Computed values

[PET-MAD-S 1.6+D3(BJ) (machine-learned potential)] ordered In0.6Ga0.4Sb in Cm, No. 8: arithmetic mean of the Voigt and Reuss shear moduli = 23.87 GPa, polycrystalline Young's modulus (Hill) = 61.00 GPa, Voigt-Reuss-Hill Poisson ratio ν_VRH = 0.278, HV (empirical estimate) = 3.605 GPa, speed of sound (longitudinal, polycrystalline) = 3.692 km s⁻¹, shear sound speed (polycrystalline) = 2.049 km s⁻¹
[BEEF-vdW] SrMg7O8 in P3m1, No. 156: arithmetic mean of the Voigt and Reuss shear moduli = 40.57 GPa, polycrystalline Young's modulus (Hill) = 107.2 GPa, single-crystal elastic constant C11 = 156.0 GPa, single-crystal elastic constant C12 = 82.15 GPa, single-crystal elastic constant C13 = 72.26 GPa
[PBEsol] BiAlO3 in R-3: arithmetic mean of the Voigt and Reuss shear moduli = 30.80 GPa, polycrystalline Young's modulus (Hill) = 74.66 GPa, single-crystal elastic constant C11 = 203.5 GPa, single-crystal elastic constant C12 = 63.32 GPa, single-crystal elastic constant C13 = 18.93 GPa
[PET-OMAD-S (machine-learned potential)] LaInS2 in Amm2, No. 38: arithmetic mean of the Voigt and Reuss shear moduli = 25.03 GPa, polycrystalline Young's modulus (Hill) = 65.38 GPa, Voigt-Reuss-Hill Poisson ratio ν_VRH = 0.306, speed of sound (longitudinal, polycrystalline) = 3.962 km s⁻¹, shear sound speed (polycrystalline) = 2.095 km s⁻¹, Debye characteristic temperature from elastic data = 244.7 K
[PET-OMat-S (machine-learned potential)] ordered Na1.75Li0.25Te in P-43m, No. 215: arithmetic mean of the Voigt and Reuss shear moduli = 10.07 GPa, polycrystalline Young's modulus (Hill) = 25.64 GPa, maximum zone-centre phonon frequency ω_max of the modelled cell = 219.9 cm-1, alloy formation enthalpy from the Fm-3m parent compounds Li2Te and Na2Te = 14.94 meV/atom, Voigt-Reuss-Hill Poisson ratio ν_VRH = 0.273, speed of sound (longitudinal, polycrystalline) = 3.301 km s⁻¹
[PET-OMAD-S (machine-learned potential)] In5NAs4 in R3m, No. 160: arithmetic mean of the Voigt and Reuss shear moduli = 24.13 GPa, polycrystalline Young's modulus (Hill) = 63.86 GPa, single-crystal elastic constant C11 = 93.83 GPa, single-crystal elastic constant C12 = 44.30 GPa, single-crystal elastic constant C13 = 37.34 GPa, single-crystal elastic constant C33 = 117.4 GPa
[PET-OMAD-S (machine-learned potential)] Sr2CuO2Br in R-3m, No. 166: arithmetic mean of the Voigt and Reuss shear moduli = 19.81 GPa, polycrystalline Young's modulus (Hill) = 52.81 GPa, single-crystal elastic constant C11 = 84.64 GPa, single-crystal elastic constant C12 = 40.95 GPa, single-crystal elastic constant C13 = 34.60 GPa, single-crystal elastic constant C33 = 83.75 GPa
[PET-OMat-S (machine-learned potential)] VNi in P4/mmm, No. 123: arithmetic mean of the Voigt and Reuss shear moduli = 86.92 GPa, polycrystalline Young's modulus (Hill) = 226.8 GPa, single-crystal elastic constant C11 = 357.9 GPa, single-crystal elastic constant C12 = 95.63 GPa, single-crystal elastic constant C13 = 123.4 GPa, single-crystal elastic constant C33 = 339.6 GPa
[PET-MAD-S 1.6 (machine-learned potential)] MgCuInSn in P3m1, No. 156: arithmetic mean of the Voigt and Reuss shear moduli = 30.62 GPa, polycrystalline Young's modulus (Hill) = 77.76 GPa, single-crystal elastic constant C11 = 102.7 GPa, single-crystal elastic constant C12 = 36.20 GPa, single-crystal elastic constant C13 = 26.74 GPa, single-crystal elastic constant C33 = 121.6 GPa
[SevenNet-0 (machine-learned potential)] SrCaCdGa in F-43m, No. 216: arithmetic mean of the Voigt and Reuss shear moduli = 10.39 GPa, polycrystalline Young's modulus (Hill) = 27.96 GPa, single-crystal elastic constant C11 = 43.43 GPa, single-crystal elastic constant C12 = 23.56 GPa, single-crystal elastic constant C44 = 10.70 GPa, Voigt-Reuss-Hill Poisson ratio ν_VRH = 0.346
[MACE-MPA-0+D3(BJ) (machine-learned potential)] half-Heusler ZrRhBi: arithmetic mean of the Voigt and Reuss shear moduli = 59.38 GPa, polycrystalline Young's modulus (Hill) = 157.3 GPa, single-crystal elastic constant C11 = 224.6 GPa, single-crystal elastic constant C12 = 111.8 GPa, single-crystal elastic constant C44 = 61.43 GPa, Voigt-Reuss-Hill Poisson ratio ν_VRH = 0.325
[PET-OMat-S (machine-learned potential)] Rb3GaH6 in Fm-3m, No. 225: arithmetic mean of the Voigt and Reuss shear moduli = 10.58 GPa, polycrystalline Young's modulus (Hill) = 27.36 GPa, single-crystal elastic constant C11 = 40.17 GPa, single-crystal elastic constant C12 = 13.02 GPa, single-crystal elastic constant C44 = 8.95 GPa, Voigt-Reuss-Hill Poisson ratio ν_VRH = 0.293
[rVV10] Hf2SnS4Se2 in Cm: arithmetic mean of the Voigt and Reuss shear moduli = 18.37 GPa, polycrystalline Young's modulus (Hill) = 46.81 GPa, Voigt-Reuss-Hill Poisson ratio ν_VRH = 0.274
[SevenNet-0 (machine-learned potential)] Y2ZnGeO6 in R-3, No. 148: arithmetic mean of the Voigt and Reuss shear moduli = 51.85 GPa, polycrystalline Young's modulus (Hill) = 138.2 GPa, single-crystal elastic constant C11 = 256.6 GPa, single-crystal elastic constant C12 = 144.0 GPa, single-crystal elastic constant C13 = 67.29 GPa, single-crystal elastic constant C33 = 199.3 GPa
[PET-OMat-S (machine-learned potential)] Ca6PtO8 in Fm-3m, No. 225: arithmetic mean of the Voigt and Reuss shear moduli = 61.05 GPa, polycrystalline Young's modulus (Hill) = 153.2 GPa, single-crystal elastic constant C11 = 200.3 GPa, single-crystal elastic constant C12 = 55.95 GPa, single-crystal elastic constant C44 = 54.59 GPa, Voigt-Reuss-Hill Poisson ratio ν_VRH = 0.255
[SevenNet-l3i5 (machine-learned potential)] Al7P2As3Bi2 in R3m, No. 160: arithmetic mean of the Voigt and Reuss shear moduli = 23.70 GPa, polycrystalline Young's modulus (Hill) = 62.37 GPa, single-crystal elastic constant C11 = 90.63 GPa, single-crystal elastic constant C12 = 39.05 GPa, single-crystal elastic constant C13 = 36.90 GPa, single-crystal elastic constant C33 = 102.0 GPa